Computed values

When a C-for-O substitution paired with an O-site vacancy in beta-Ga2O3 (C2/m) (O sites: CN = 4 to Ga, d_avg = 2.01 Å, and CN = 3 to Ga, d_avg = 1.87 Å, M = 1 μB (q = -1), 0 μB (q = -2), metastable at q = -1) is calculated with HSE (remark: one charge is never the lowest (negative U); the carrier changes its orbital on the way; such barriers missed their lab check, and real ones can be far lower), the classical capture barrier from the configuration-coordinate curves (electron capture at charge -1) is 0.00 eV and the Marcus capture barrier (electron capture at charge -1) is 0.00 eV. We ran r²SCAN on the P self-interstitial in zinc-blende GaP (F-43m) (total magnetization (μB): 0 for q = +1, 1 for q = 0, metastable minimum for q = +1) (remark: such barriers missed their lab check, and real ones can be far lower) and found that its classical capture barrier from the configuration-coordinate curves (hole capture at charge 0) is 0.00 eV and its Marcus capture barrier (hole capture at charge 0) is 0.00 eV. When a C-for-O substitution paired with an O-site vacancy in m-HfO2 (O sites: CN = 4 to Hf, d_avg = 2.20 Å, and CN = 3 to Hf, d_avg = 2.08 Å, M = 0 μB (q = +2), 1 μB (q = +1), metastable at q = +2) is calculated with DD-r2SCAN (remark: one charge is never the lowest (negative U); a lower electronic state was found; the carrier changes its orbital on the way; one vibration describes it poorly; the host also self-traps holes; such barriers missed their lab check, and real ones can be far lower), the classical capture barrier from the configuration-coordinate curves (hole capture at charge +1) is 0.21 eV. When a Cr-for-Ti substitution in anatase TiO2 (I4_1/amd) (net spin moment: 2 μB for charge +2, 1 μB for charge +1) is calculated with r²SCAN (remark: the same atoms are lower as another defect; the spin is unsure; such barriers missed their lab check, and real ones can be far lower), the classical capture barrier from the configuration-coordinate curves (electron capture at charge +2) is 0.47 eV. When a C-for-O substitution in bixbyite In2O3 (net spin moment: 1 μB for charge +3, 0 μB for charge +2) is calculated with HISS (remark: it has rearranged away from the named sites; a lower state was found; one charge is never the lowest (negative U); from an extrapolated curve; such barriers missed their lab check, and real ones can be far lower), the classical capture barrier from the configuration-coordinate curves (electron capture at charge +3) is 0.07 eV. When a N-for-O substitution paired with a Zn-site vacancy in zincite (ZnO) (total magnetization (μB): 0 for q = +3, 1 for q = +2, metastable minimum for q = +2) is calculated with DD-r2SCAN (remark: it has rearranged away from the named sites; the same atoms are lower as another defect; one charge is never the lowest (negative U); from an extrapolated curve; such barriers missed their lab check, and real ones can be far lower), the classical capture barrier from the configuration-coordinate curves (electron capture at charge +3) is 0.00 eV, the Marcus capture barrier (electron capture at charge +3) is 0.01 eV and the Marcus capture barrier (hole capture at charge +2) is 0.00 eV. We ran HSE on a N-for-O substitution in alpha-Al2O3 (net spin moment: 1 μB for charge +2, 0 μB for charge +1) (remark: the spin is unsure; such barriers missed their lab check, and real ones can be far lower) and found that its classical capture barrier from the configuration-coordinate curves (hole capture at charge +1) is 0.05 eV and its Marcus capture barrier (hole capture at charge +1) is 0.05 eV. When a N-for-O substitution paired with a Zn-site vacancy in monoclinic indium gallium zinc oxide (InGaZnO4) (P2/m) (ordered cations, on the O site with 3 In + 1 Zn neighbours (mean 2.12 Å), after electron capture on the O site with 2 Ga + 2 Zn neighbours (mean 1.99 Å), spin 0 μB at +3 and 1 μB at +2) is calculated with HISS (remark: it has rearranged away from the named sites; the same atoms are lower as another defect; an unsure charge correction; from an extrapolated curve; such barriers missed their lab check, and real ones can be far lower), the classical capture barrier from the configuration-coordinate curves (electron capture at charge +3) is 0.00 eV. We ran HSE on a F-for-N substitution paired with a Sc-for-Ga substitution in wurtzite GaN (P6_3mc) (net spin moment: 0 μB for charge +2, 1 μB for charge +1) (remark: one charge is never the lowest (negative U); one vibration describes it poorly; such barriers missed their lab check, and real ones can be far lower) and found that its classical capture barrier from the configuration-coordinate curves (hole capture at charge +1) is 0.44 eV. When an O-site vacancy paired with an O-site vacancy in alpha-quartz SiO2 (P3_221) (total magnetization (μB): 0 for q = 0, 1 for q = -1, metastable minimum for q = 0) is calculated with r²SCAN (remark: such barriers missed their lab check, and real ones can be far lower), the classical capture barrier from the configuration-coordinate curves (electron capture at charge 0) is 0.07 eV. We ran r²SCAN on a S-on-Zn antisite in zinc-blende ZnS (F-43m) (net spin moment: 0 μB for charge 0, 1 μB for charge -1) (remark: a lower electronic state was found; the carrier changes its orbital on the way; one vibration describes it poorly; from an extrapolated curve; such barriers missed their lab check, and real ones can be far lower) and found that its classical capture barrier from the configuration-coordinate curves (electron capture at charge 0) is 0.00 eV. We ran DD-r2SCAN on Ir on Ga's site in zinc-blende GaAs (F-43m) (net spin 1 μB at charge +1 and 2 μB at charge 0) (remark: the spin is unsure; from an extrapolated curve; such barriers missed their lab check, and real ones can be far lower) and found that its classical capture barrier from the configuration-coordinate curves (electron capture at charge +1) is 0.80 eV and its classical capture barrier from the configuration-coordinate curves (hole capture at charge 0) is 0.36 eV.